Within HSE06, the (10-10) surface of Rb2NaRhCl6 in P-3m1 (12.0 Å film) is found to have a computed band gap of 3.66 eV.